First-principles data

With MS-B86bl, we obtain for TaZr₂Ge₆ in C222 a theoretical band gap E_g of 0.00 eV. Calculations on the NiFr₂Cl₆(110) surface in Fm3̄m (14.5 Å film) with r²SCAN+rVV10 yield an electron affinity χ of 6.13 eV. Calculations on Ga₂InB₂P₅ in R3m with PET-OMAD-S+D3(BJ) (machine-learned potential) yield a formation energy per atom of -0.06 eV atom⁻¹. With r²SCAN, we obtain for the Co₈Ta(101) surface in I4/mmm (9.6 Å film) a magnetic moment of 1.40 μB per atom. Calculations on Sc2WBiO8 in Cmmm with TASK yield an electronic density of states near the Fermi level (within about 0.4 eV) of 0.109 states/eV per atom. Calculations on the (110) surface of Sc3BC3 in P4/mmm (4.7 Å film) with r²SCAN yield an electron affinity χ of 3.44 eV. With PBEsol+DMFT, we obtain for the ZnNiYSi₂(100) surface in I4̄m2 (7.8 Å film) a largest lasting magnetic moment of any d shell in the paramagnetic regime of 0.063 Bohr magnetons, a maximum instantaneous local moment of a d shell of 0.962 Bohr magnetons and a quasiparticle mass renormalisation of 1.084. Calculations on Al substituting for Pd in Pd2B in Pnnm (1 in 16) with AM05 (remark: doubtful: it includes the strain energy of another functional's geometry) yield a substitution energy of 0.76 eV. With GGA-PBEsol, we obtain for a neutral C vacancy defect in AlNbZrC in P6̄m2 (32-atom cell, from the pure elements) a formation energy of 3.23 eV. With HSE, we obtain for the AgSc₆Te₂(101̄0) surface in P6̄2m (6.7 Å film) (remark: doubtful: it includes the strain energy of another functional's geometry) a surface energy γ of 0.91 J/m². With r²SCAN, we obtain for the NbTa₁₁(010) surface in Cmmm (7.0 Å film) a mean nearest-neighbour distance of 2.795 Å, a z_max − z_min of the slab's atomic positions of 4.580 Å and a shortest interatomic distance of 2.783 Å. With HSE, we obtain for a neutral Sb vacancy defect (next to 6 Sb) in SnSb₃ in Pmm2 (32-atom cell) an electronic density of states near the Fermi level (within about 0.4 eV) of 0.399 states/eV per atom. Calculations on Ru substituting for Ta in β-Li3TaO4 in C2/c (1 in 4) with optB88-vdW (remark: doubtful: it includes the strain energy of another functional's geometry) yield a substitution energy of 7.45 eV. With MACE-MPA-0 (machine-learned potential), we obtain for a neutral Si vacancy defect (next to 5 Hf, 1 Mo and 3 Ta) in MoTaHf₂Si₂ in Pmn2₁ (24-atom cell, from the pure elements) a formation energy of 3.74 eV. Calculations on a substitutional Ru impurity at the Si site (site 2 of 5) in 15R-SiC (1 in 20) with MACE-MPA-0 (machine-learned potential) yield a substitution energy of 3.50 eV. Calculations on a neutral Tl vacancy defect (10-fold site) in CoTl₃Cl₅ in I4/mcm (36-atom cell) with ωB97X (remark: doubtful: the cell's symmetry or starting geometry may have kept it from a lower structure) yield a theoretical max. energy gap near E_F of 4.259 eV and a largest on-site spin moment of 2.620 Bohr magnetons.